Formula; Space group; Case; Method; Remark; Result
dissociation of adsorbed Ir(CH2CHCH2)(CO)3 into adsorbed Ir(CH2CHCH)(CO)3 and H on H-precovered Ir(211) (5.5 H atoms per nm²); -; 1.82 nm² cell; optB88-vdW//rev-vdW-DF2; "the same calculation in rev-vdW-DF2 missed its lab check on clean surfaces' barriers; an adsorbed state may be short-lived; it may split as it lands"; activation energy from the adsorbed reactant 0.80 eV
clean InP(001)-2×4 with mixed dimers; -; "reaction SbH3(g) → SbH2* + H* (dissociative adsorption; SbH2 goes to the In atom and H to the P atom) at the two atoms of one dimer (bare In and bare P), 2.77 nm² cell"; transition-state theory on r²SCAN+rVV10; this method missed its lab check on barriers; "log10 of the reaction rate per free site (s⁻¹) from the gas phase at 1 Torr and 400 °C 1.1; log10 of the reaction rate per free site (s⁻¹) from the gas phase at 1 Torr and 550 °C 1.5; log10 of the reaction rate per free site (s⁻¹) from the gas phase at 1 Torr and 700 °C 1.7; log10 of the first-order rate constant in s⁻¹ for barrier crossing from the adsorbed state at 400 °C 6.9; log10 of the first-order rate constant in s⁻¹ for barrier crossing from the adsorbed state at 550 °C 7.8; log10 of the first-order rate constant in s⁻¹ for barrier crossing from the adsorbed state at 700 °C 8.5"
silicon carbide (SiC); F-43m, cubic; interstitial O at the Si-core 90° Lomer dislocation, Burgers vector 1/2⟨110⟩, line along ⟨110⟩, glide plane (001), core structure: 5/7 ring, one defect per 12.3 Å of line; DFT (r2SCAN); the crystal between the cell's cores is strongly sheared; "nearest-neighbor distance of O at the dislocation core, charge state 0 1.61 Å; Löwdin charge on O at the dislocation core in charge state 0 -0.80 e; distance r from the core center, most stable site, charge state 0 1.4 Å; Voronoi excess volume, before segregation, of its most favourable core site at charge 0 3.2 %"
bare InAs(111)B-(2×2); -; reaction GaCl3(g) → GaCl2* + Cl* (dissociative adsorption) at two atoms of one trimer (bare As and bare As), 1.92 nm² cell; transition-state theory on rev-vdW-DF2//r²SCAN+rVV10; r2SCAN+rVV10 missed its lab check on barriers; "log10 of the reaction rate per free site in s⁻¹ from the gas at 1 Torr and 400 °C -0.9; log10 of the reaction rate per free site in s⁻¹ from the gas at 1 Torr and 550 °C -0.4; log10 of the reaction rate per free site in s⁻¹ from the gas at 1 Torr and 700 °C 0.1; log₁₀ of the first-order rate constant for reaction from the adsorbed state, in s⁻¹, at 400 °C 4.1; log₁₀ of the first-order rate constant for reaction from the adsorbed state, in s⁻¹, at 550 °C 5.8; log₁₀ of the first-order rate constant for reaction from the adsorbed state, in s⁻¹, at 700 °C 6.9"
wurtzite gallium(III) nitride; P63mc, hexagonal; complex formed by Ga-site Mn and Ga-site B, charge +1, spin 3/2, about C1 symmetry, nucleus: Ga with 4 N at 1.93 to 2.01 Å, 3.24 Å from the atom with the most spin; PBEsol on HSE06 geometries; -; "nuclear quadrupole coupling constant (NQCC) of gallium-69 15.9 MHz; local spin population from Voronoi analysis 0.013 electrons"
gas-phase dissociative electron attachment e⁻ + Sb(NHMe)3 → Sb(NHMe)2 + NHMe⁻; -; -; PBE0-D3(BJ)//ωB97X-D3(BJ); not checked against measurements; thermochemical threshold at 0 K 2.23 eV
reconstructed fluorinated monoclinic HfO2(-111) surface bearing F, after adsorption of 6.1 HF/nm²; -; 1.31 nm² cell; r²SCAN+rVV10; "a rebuilt layer, which a real surface needn't reach; from a provisional projection"; "bond-averaged F-Hf ICOHP for added F atoms with Hf coordination number 1 -6.61 eV; average F–Hf ICOBI of added F atoms coordinated to 1 Hf 0.76"
non-crystalline In–Ga–Zn oxide with [In]:[Ga]:[Zn] = 2:1:3; -; "O atom (bonded to 3 In and 1 Zn; 3.07 Å from the defect) at an O vacancy holding one H (charge -1; as H on metal; the missing O was bonded to 2 In and 2 Zn; nearest metals In at 1.4 Å, In at 2.3 Å, Zn at 2.4 Å, Zn at 3.1 Å and Zn at 3.1 Å)"; HSE06 on r²SCAN geometries; "such values missed their lab check; a learned potential made the glass; it may ionize in a larger cell; metals trap two of the electrons, and in HSE06 such forms are almost never as stable as charge +1"; ¹⁷O quadrupole coupling C_Q (eQV_zz/h) 4.49 MHz
attack of H3PO4(aq) that breaks the Si–N bond of SiF3-N(SiH3)2 (a cluster representing silicon nitride); -; no further explicit waters, etchant at 1 mol/L, associative path; ωB97M-V/SMD//B3LYP-D4; "this method missed its lab check; ωB97M-V's Si-N barriers are far below those from measured etch rates"; "ΔG‡ at 25 °C (maximum rise in G from the reactants or any prior minimum) 44.2 kJ/mol; log10 of the per-bond transition state theory rate in s⁻¹ at 25 °C in 1 M etchant 5.0; log10 of the bimolecular Eyring rate constant per bond (L mol⁻¹ s⁻¹, 25 °C, dilute limit) 5.0"
tungstic oxide (WO3); P21/c, monoclinic; Pt at an interstitial site; DFT (r2SCAN); "the spin is unsure; a lower state may be missing"; "unpaired-spin count for q = +6 2; unpaired-spin count for q = +5 1; unpaired-spin count for q = +4 0.0; unpaired-spin count for q = +2 0.0; on-site magnetic moment of Pt in the +6 charge state, integrated over the PAW sphere 0.45 Bohr magnetons; on-site magnetic moment of Pt in the +5 charge state, integrated over the PAW sphere 0.21 Bohr magnetons"
Si2H6* → SiH3SiH2* + H* on the Si-terminated CoSi2(111) surface with 1.8 PF3/nm² preadsorbed; -; 1.12 nm² cell; RPBE//rev-vdW-DF2; "not checked against measurements; an adsorbed state may be short-lived"; reaction energy with each species adsorbed separately -0.66 eV
aqueous species Zn(C6H18N4)(H2O)2²⁺; -; "distorted octahedral, singlet, ligand bound by 4 amine N; ligand, in any protonation state: triethylenetetramine"; ωB97M-V/SMD//B3LYP-D4 with no outer waters; -; "smallest Wiberg bond order of the Zn–N(amine) bonds to the ligand 0.12; highest Wiberg bond order from Zn to the ligand's amine N 0.16; lowest Zn–O(H2O) WBI 0.06; largest Wiberg index between zinc and any aqua ligand 0.08"
rutile GeO2; P42/mnm; Sb on Ge's site next to a vacancy of Ge, charge -2, spin 1/2, about C1 symmetry, nucleus: Ge with 6 O at 1.74 to 1.96 Å, 1.91 Å from the atom with the most spin; r²SCAN on HSE06 geometries; -; "⁷³Ge NQCC (eQV_zz/h) 33.7 MHz; local spin population from Voronoi analysis -0.008 electrons"
amorphous phase of GeS2; -; reaction Ge-S + HCl → Ge-Cl + H-S of one molecule with one Ge-S bond, at one 2.35 Å bond picked for a low transition state, with the attacked Ge bonded to 2 S, and the leaving S to 2 Ge at an angle of 83° to the bond; PBE0-D3(BJ) on r²SCAN+rVV10 geometries; "not checked against measurements; a learned potential made the glass"; energy of the pre-reaction complex relative to the gas-phase molecule and the bare glass -0.20 eV
aqueous-phase hydrolysis of the Si-O linkage by H3O⁺ in the SiF3-OSiH3 cluster representing SiO2; -; 4 further explicit waters, etchant at 1 mol/L, associative path; r²SCAN-D4/SMD//B3LYP-D4; "this method missed its lab check; probably too high, as the hydronium must stay beside the bond"; "Gibbs free energy of the reactant complex relative to the separated reactants at 25 °C 25.5 kJ/mol; Gibbs free energy of the first transition state (Si-O bond formation) relative to the separated reactants at 25 °C 38.7 kJ/mol; G_rel of the 1st intermediate (adduct, T = 25 °C, referenced to separated reactants) 31.6 kJ/mol; Gibbs free energy of TS2 (2 H transfers) relative to the separated reactants at 25 °C 45.5 kJ/mol; free energy of intermediate 2 (an adduct) with respect to the isolated reactants at 25 °C 37.1 kJ/mol; Gibbs free energy of TS3 (Si-O bond cleavage) relative to the separated reactants at 25 °C 45.2 kJ/mol"
amorphous phase of La2Si2O7; -; reaction Si-O + NH3 → Si-NH2 + H-O of one molecule with one Si-O bond, at one 1.61 Å bond picked as typical, with the attacked Si bonded to 4 O, and the leaving O to 1 Si and 2 La at angles of 95° and 139° to the bond, with the molecule beside it, before it reacts; r²SCAN+rVV10; "a learned potential made the glass; other bonds change too"; "net Bader charge of the silicon atom under attack 3.20 e; atoms-in-molecules (AIM) net charge of the leaving oxygen -1.55 e; net Bader charge on the reacting molecule's N -1.29 e; Bader charge q(H) of the transferred atom 0.41 e"
SiF4 adsorbed on bare bixbyite Y2O3(111); -; coverage 0.52 per nm², intact; ωB97M-V//r²SCAN+rVV10; "not checked against measurements; at best metastable, as a reacted form is lower in r2SCAN+rVV10"; adsorption energy, defined as E(adsorbate/surface) − E(surface) − E(free adsorbate) -2.52 eV
Si on C's site near the interface of SiO2 on 4H-SiC(1-100); -; 5.6 Å into the 4H-SiC from interface 1, at a site bonded to 4 Si; TASK; "one site in one model; the same calculation in HSE06 missed its lab check"; effective correlation energy U_eff at charge state +1 0.35 eV
α-Al2O3; R-3c; F on O's site next to interstitial H, net spin 1 μB at charge +3 and 0 μB at charge +2, in a metastable form at charge +3; hybrid DFT (HSE06); "the pair isn't bound at some charges; from an extrapolated curve; such values missed their lab check"; "reorganisation energy λ for q = +3, starting at the q = +2 equilibrium geometry 1.27 eV; Huang–Rhys factor on the q = +3 potential energy surface, starting from the q = +2 structure 19"
bare Co(0001); -; "C atom (in C11H10Co2O5; bonded to O and Co, and to 3 Co of the surface; one of 3 alike) of the adsorbed product of the step CCTBA → CO* + C11H10Co2O5* (CCTBA dissociates at its Co-C bond), coverage 1.19 per nm²"; r²SCAN+rVV10; the product may have lower forms; "C-O bond distance 1.21 Å; C-Co bond distance 1.81 Å; smallest r(C–Co) to a substrate atom 2.15 Å; longest C–Co bond length to the surface 2.18 Å; vertical offset Δz from the highest non-H atom of the pre-adsorption surface 1.7 Å"
bare Al(111) surface; -; ordered monolayer of the phosphonic acid C11H25O4P (R-PO(OH)2 → RPO3H* + ½ H2, R = 11-hydroxyundecyl), 4.15 molecules per nm², 2 per cell; BEEF-vdW on rev-vdW-DF2 geometries; not checked against measurements; Φ_bare 4.27 eV
near-interface interstitial O atom in the Al2O3-on-Al0.25Ga0.75N(0001) stack; -; 5.9 Å into the Al0.25Ga0.75N from interface 1, the Ga face, (0001), of Al0.25Ga0.75N against Al2O3, bonded to 1 Al + 3 Ga at charge +2, bonded to 1 Al + 2 Ga at charge -2; hybrid DFT (HSE06); "one site in one model; a metastable level; this method missed its lab check; includes rebonding"; "vertical transition level relative to the valence band maximum of Al0.25Ga0.75N, q = -1 → 0 0.74 eV; relaxation energy after the vertical transition from charge -1 to 0 2.79 eV; total mass-weighted displacement, 0/-1 9.4 amu^½ Å"
Cr at the Σ5 symmetric tilt grain boundary on the (210) plane with [001] tilt axis in fcc Rh; -; substituting for Rh 3.6 Å from the boundary plane, one solute atom per 0.81 nm²; DFT (r2SCAN); this method missed its lab check; segregation energy ΔE_seg from a bulk Rh substitutional site (negative if bound) 0.01 eV
reactant complex of the gas-phase oxidative addition Cu(acac) + H2O → CuH(acac)(OH); -; "singlet; acac: acetylacetonate"; r²SCAN-D4//ωB97X-D3(BJ); not checked against measurements; enthalpy relative to the separated reactants at 298 K -75.6 kJ/mol